First-principles data

| Crystal | System | Functional | Remark | Surface-normal component of the infrared intensity per cell [km/mol] |
|---|---|---|---|---|
| clean Ir(111) | band of the antisymmetric C-H stretch of CH3 bonded to C (mixed with the symmetric C-H stretch of CH2 bonded to C and Ir; 2 modes per cell) at the reacting site before the step Et* + H* → C2H6 (earlier: C2H6 dissociates at a bond to H), 1.0 nm² cell | DFT (PBEsol) | not checked against measurements | 6.8 |
| hydroxylated α-cristobalite SiO2(101) (single silanols, 4.9 OH/nm²) | band of the B-O stretch of O bonded to B and Si (one mode per cell) at the reacting site after the step O-SiMe3* + BCl3 → O-BCl2* + SiMe3Cl (earlier: SiMe3(NMe2) binds at O-H and loses NMe2 as HNMe2), 1.6 nm² cell | rev-vdW-DF2 | not checked against measurements; the product may have lower forms | 380 |
| H/Si(001)-(2×1) (fully covered apart from the reacting sites) | band of the antisymmetric Si-H stretch of SiH3 bonded to Si (2 modes per cell) at the reacting site after the step SiH3Cl(g) → SiH3* + Cl* (at the two atoms of one dimer (bare Si and bare Si)), 2.4 nm² cell | rev-vdW-DF2 | not checked against measurements; the product may have lower forms | 9.5 |
| bare Mo(110) | band of the antisymmetric Si-C stretch of CH3 bonded to Mo and Si (one mode per cell) at the reacting site after the step SiMe3(NMe2) → SiMe3* + NMe2*, 1.1 nm² cell | rev-vdW-DF2 | not checked against measurements; the product may have lower forms | 0.0 |
| amorphous Si3N4 at surface coverages of 4.3 nm⁻² for NH2 and 4.3 nm⁻² for NH | band of the antisymmetric N-H stretch of NH2 bonded to Si (the lower in wavenumber of 2 such; one mode per cell) at the reacting site before the step N-H* + Hf(NMe2)4 → N-Hf(NMe2)3* + HNMe2, 1.2 nm² cell | rev-vdW-DF2 | not checked against measurements; one small patch, and a learned potential made the glass | 2.5 |
| amorphous InGaZnO4 with 6.9 OH/nm² | band of the O-H stretch of weakly hydrogen-bonded OH bonded to Ga (one mode per cell) at the reacting site before the step O-GaMe2* + H2O → O-GaMe(OH)* + CH4 (earlier: GaMe3 binds at O-H and loses Me as CH4), 1.2 nm² cell | rev-vdW-DF2 | not checked against measurements; one small patch, and a learned potential made the glass | 3.6 |
| (0001)-oriented α-Al2O3 with a hydroxylated surface (15.3 bridging OH sites/nm²) | band of the antisymmetric Hf-O stretch of O bonded to two Al and Hf (mixed with the skeletal bend at Al bonded to six O; the higher in wavenumber of 2 such; one mode per cell) at the reacting site after the step O-H* + (O)2HfCl2* → (O)3HfCl* + HCl (earlier: HfCl4 binds at O-H and loses Cl as HCl, then the grafted group loses Cl as HCl to another O-H), 1.4 nm² cell | DFT (PBEsol) | not checked against measurements; the product may have lower forms; less sure, as it couples to atoms that were held | 5.5 |
| hydroxylated m-HfO2(-111) surface (OH coverage: 2.3 nm⁻² terminal, 2.3 nm⁻² bridging) | band of the twist of CH2 bonded to C and Ga (mixed with the rock of CH3 bonded to C; the higher in wavenumber of 2 such; one mode per cell) at the reacting site after the step O-H* + GaEt3 → O-GaEt2* + C2H6, 1.3 nm² cell | rev-vdW-DF2 | not checked against measurements; the product may have lower forms | 0.3 |
| clean Ru(0001) | band of the C-C stretch of CH3 bonded to C (mixed with the rock of CH3 bonded to C; the higher in wavenumber of 2 such; one mode per cell) at the reacting site after the step AlMe2(OiPr) → AlMe(OiPr)* + Me*, 1.0 nm² cell | r2SCAN+rVV10 | not checked against measurements; the product may have lower forms | 0.1 |
| clean (001) surface of Si0.5Ge0.5, 2×1-reconstructed | band of the Si-H stretch of SiH2 bonded to C and Si (2 modes per cell) at the reacting site after the step SiH3CH3(g) → SiH2CH3* + H* (at the two atoms of one dimer (bare Si and bare Si)), 2.5 nm² cell | DFT (PBEsol) | not checked against measurements; the product may have lower forms | 14 |
| 4H-SiC(0001) with each surface Si atom singly terminated by hydrogen | band of the antisymmetric C-H stretch of CH3 bonded to N (the 3rd highest in wavenumber of 3 such; 6 modes per cell) at the reacting site after the step Si-H* + Hf(NMe2)4 → Si-Hf(NMe2)3* + HNMe2, 1.0 nm² cell | DFT (PBEsol) | not checked against measurements; the product may have lower forms | 98 |
| one-third dissociated H2S monolayer on zinc-blende ZnS(110) (one molecule per surface Zn, fragments SH and H) | band of the free S-H stretch of hydrogen-bonded SH2 bonded to Zn (mixed with the S-H stretch of SH bonded to Zn; one mode per cell), 1.2 nm² cell | DFT (PBEsol) | not checked against measurements | 0.0 |